Computed values

When Ar (Fm-3m) is measured, the band gap is 14.2 eV (fcc).
Task: estimate the LDA (VWN) result for face-centered cubic Ar.
Answer: computed band gap 8.12 eV

Q: What does B1WC give for AlGaS2Se (Cmc2_1)?
A: The computed band gap is 3.17 eV.